First-principles data

Compound & Symmetry & Case & expt. & Functional & Result \\
\hline
Mn2Rh3Sb & P-3m1 & - & - & PBEsol+DMFT & largest lasting moment of a d shell in the paramagnet 3.959 μB; largest instantaneous moment of a d shell 4.055 μB \\
YScSn & P4/nmm & neutral antisite Sn on the Sc sublattice, 24-atom host supercell & - & GGA-PBEsol & density of states within about 0.4 eV of the Fermi level 1.046 states/eV per atom \\
YRh2Zn2 & P4/mbm & (100) surface, 10.8 Å film & - & r²SCAN & work function 4.42 eV \\
AlB2-type YB2 & P6/mmm & V substituting for Y, 1 in 8 & - & r²SCAN & density of states within about 0.4 eV of the Fermi level 0.286 states/eV per atom \\
SnCl$_{2}$ & C2/m & neutral interstitial Sn, 27-atom host supercell & - & r2SCAN+rVV10 & largest shift of a host atom 1.448 Å \\
AcOBr & P4/nmm & (101) surface, 11.1 Å film & - & HSE12s & theoretical smallest direct gap 4.054 eV \\
Re$_{3}$P$_{4}$ & P$\bar{1}$ & W-on-Re substitution (11-fold site), 1 out of 15 & - & GGA-PBEsol & density of states within about 0.4 eV of the Fermi level 0.412 states/eV per atom \\
CdHgTe2 & - & sheet & - & HSE & electron affinity 3.59 eV \\
Fe$_{2}$O$_{3}$ & R$\bar{3}$c & - & a = 5.036, c = 13.749 Å (α, hematite), density 5.2 g/cm³ (hematite, 298 K) & GGA-PBEsol & lattice constant a 4.729 Å; lattice constant c 13.27 Å; density 6.191 g/cm³; mean distance to the nearest neighbour 1.880 Å; shortest distance between two atoms 1.880 Å \\
(10$\bar{1}$0) BaRh$_{2}$Sb surface & R$\bar{3}$m & 6.5 Å thick film & - & HSE & work function 3.62 eV \\
Hf$_{2}$B$_{3}$ & Cmcm & Ga-on-B substitution (site 3 of 3), 1 out of 30 & - & r²SCAN & substitution energy 1.92 eV \\
NbRh2Al & P4/mmm & (110) surface, 4.1 Å film & - & LDA & work function 4.73 eV \\